Simulation summary

We ran PBE on Li<sub>2</sub>YGa in Pmma, #51 and found that its density is 3.36 g/cm^3, its energy of cohesion is 2.78 eV atom⁻¹ and its D(E<sub>F</sub>) is 0.63 per eV per atom.

When Na<sub>3</sub>LaBi<sub>2</sub> in I-42d, #122 is calculated with r2SCAN+rVV10, the density is 4.85 g/cm^3, the energy above the lowest-energy combination of other phases is 97 meV per atom and the energy of cohesion is 2.79 eV atom⁻¹.

We ran r2SCAN+rVV10 on NaVN<sub>2</sub> in P4/nmm, #129 and found that its density is 3.38 g/cm^3, its energy of cohesion is 4.85 eV atom⁻¹ and its D(E<sub>F</sub>) is 0.007 per eV per atom.

We ran r2SCAN+D4 on PBrCl<sub>8</sub> in Imm2, #44 and found that its density is 2.00 g/cm^3 and its energy above the lowest-energy combination of other phases is 57 meV per atom.

When TeO<sub>2</sub> in P-3, #147 is calculated with r2SCAN+rVV10, the density is 6.30 g/cm^3, the energy above the lowest-energy combination of other phases is 235 meV per atom and the energy of cohesion is 3.62 eV atom⁻¹. As measured, TeO2 (P41212) has a density of 5.9 g/cm³ and a cohesive energy of 241.8 kcal/mol.

We ran r2SCAN+D4 on (SOBr2)(SO2Cl2) in P1 and found that its density is 2.54 g/cm^3 and its energy above the lowest-energy combination of other phases is 22 meV per atom.

When CsScF4 (cesium scandium fluoride) in P4/mmm is calculated with PBE, the density is 3.61 g/cm^3, the energy above the lowest-energy combination of other phases is 8 meV per atom and the energy of cohesion is 5.19 eV atom⁻¹.

When RbScCl<sub>3</sub> in P6<sub>3</sub>/mmc, #194 is calculated with HSEsol, the density is 2.93 g/cm^3 and the energy above the lowest-energy combination of other phases is 17 meV per atom.

We ran r2SCAN+U+rVV10 on Li5V2Mo3O10 in P-1 and found that its density is 5.08 g/cm^3 and its energy above the lowest-energy combination of other phases is 7 meV per atom.

When Mn<sub>2</sub>AsO<sub>6</sub> in P1, #1 is calculated with r2SCAN+U, the density is 4.91 g/cm^3.

When TmRh3B (thulium rhodium boride) in Pm-3m is calculated with PBE, the density is 11.14 g/cm^3, the energy above the lowest-energy combination of other phases is -52 meV per atom and the D(E<sub>F</sub>) is 0.77 per eV per atom.

When YCo<sub>2</sub>Ga<sub>5</sub> in P4/mmm, #123 is calculated with r2SCAN, the density is 7.48 g/cm^3, the energy above the lowest-energy combination of other phases is 104 meV per atom, the energy of cohesion is 3.79 eV atom⁻¹ and the D(E<sub>F</sub>) is 0.38 per eV per atom.